Formula	Symmetry	Method	Volume [Å³/atom]
B9C3N8	R-3m	DFT (r2SCAN)	9.5
double perovskite Ba<sub>2</sub>InSbO<sub>6</sub>	-	DFT (r2SCAN)	14.2